DFT results

Within DFT (PBEsol), Li2CuSb in F-43m (+1% strain applied along the [111] axis) is found to have a calculated E_gap of 0.43 eV.

Within DFT (PBEsol), Pb2Si in Fm-3m is found to have a cell volume per atom of 28.4 Å3/atom.

YScInN3 in I4mm was studied in DFT (PBEsol), where its lowest zone-center optical phonon frequency (negative if imaginary) equals 108.2 cm^-1.

Measurements on CdTe (F-43m) at ambient pressure find a band gap of 1.49 eV (300 K). zinc-blende cadmium telluride in F-43m (under an applied pressure of 1.5 GPa) was studied in PBE0, where its calculated E_gap equals 2.27 eV.

NiAs-type PtSb was studied in r2SCAN meta-GGA, where its compression modulus equals 138 GPa.

InZnSb in P4/nmm was studied in PBEsol+D3(BJ), where its average DOS within approximately ±0.2 eV of the Fermi level equals 0.358 states/eV per atom.

InAl2P3 in I-4m2 was studied in DFT-LDA, where its average electron effective mass equals 0.33 m_e.

In3BN4 in P-43m was studied in DFT-LDA, where its E_form equals -0.23 eV atom⁻¹.